Computed values

inverse perovskite Ca3NTl, Ca_Tl⁰ defect, supercell size: 40 atoms; DFT (r2SCAN) (remark: doubtful); density of states N(E) averaged over approximately EF ± 0.4 eV: 0.572 states/eV per atom
tetragonal AlPd9Ti2 [#123], Si_Al defect, substitution level 1/4; r²SCAN+SOC; density of states N(E) averaged over approximately EF ± 0.4 eV: 0.349 states/eV per atom
trigonal Ag5Cu4 [#157], Cd_Ag defect (next to 8 Ag and 4 Cu), 6.67% Cd doping; optB88-vdW (remark: doubtful); density of states N(E) averaged over approximately EF ± 0.4 eV: 0.315 states/eV per atom
HfMoSn2Se8, Bi substituting for Sn in a sheet, 1 in 6; hybrid DFT (HSE06) (remark: doubtful: a reported test of magnetic order or of stability may not show what is said of it); density of states N(E) averaged over approximately EF ± 0.4 eV: 0.149 states/eV per atom
tetragonal Nb4Sn3 [#139], Al_Sn defect (14-fold site), substitution level 1/15; rev-vdW-DF2; density of states N(E) averaged over approximately EF ± 0.4 eV: 0.582 states/eV per atom
Ti4NiCu [P4/mmm]; optPBE-vdW; density of states N(E) averaged over approximately EF ± 0.4 eV: 0.809 states/eV per atom
Sc3SnN2 [P63/mmc]; HSEsol; density of states N(E) averaged over approximately EF ± 0.4 eV: 0.189 states/eV per atom
orthorhombic Cu2MgO3 [#59]; HISS; density of states N(E) averaged over approximately EF ± 0.4 eV: 0.190 states/eV per atom
cubic InNb6Ta [#200], V_Ta⁰ defect, supercell size: 32 atoms; DFT (PBEsol); density of states N(E) averaged over approximately EF ± 0.4 eV: 1.074 states/eV per atom
tetragonal C2Hf3N4Ti3 [#99], O_N defect (site 3 of 4), substitution level 1/16; hybrid DFT (HSE06); density of states N(E) averaged over approximately EF ± 0.4 eV: 0.210 states/eV per atom
trigonal Al3CuTi2 [#156], Pb_Al defect (site 2 of 3), 16.7% Pb doping; WC; density of states N(E) averaged over approximately EF ± 0.4 eV: 0.792 states/eV per atom
tetragonal BaScSi [#129], Pb_Si defect, substitution level 1/8; DFT (PBEsol); density of states N(E) averaged over approximately EF ± 0.4 eV: 0.831 states/eV per atom
trigonal PdSi2Y3Zn3 [#157], V_Y⁰ defect, supercell size: 27 atoms; MS-PBEl; density of states N(E) averaged over approximately EF ± 0.4 eV: 0.423 states/eV per atom
trigonal Au3In3PdSn2 [#156], As_Sn defect (10-fold site), substitution level 1/8; DFT (r2SCAN); density of states N(E) averaged over approximately EF ± 0.4 eV: 0.351 states/eV per atom
orthorhombic C4Ta3Zr [#47], Sc_Zr defect, substitution level 1/4; r²SCAN+SOC; density of states N(E) averaged over approximately EF ± 0.4 eV: 0.300 states/eV per atom
hexagonal B2Ir3Tb [#191], C_B defect, substitution level 1/12; HSEsol; density of states N(E) averaged over approximately EF ± 0.4 eV: 0.233 states/eV per atom; spin polarisation in the vicinity of the Fermi level: -1.75 %; net μ_spin per cell: 36.01 μB; maximum atom-resolved spin moment: 6.035 μB